DFT results

Compound & Space group & Method & Remark & ΔH$_{f}$ [eV per atom] \\
\hline
Zr$_{3}$HfO$_{8}$ (zirconium hafnium oxide) & No. 115 & PW91 & doubtful: it includes the strain energy of another functional's geometry & -3.62 \\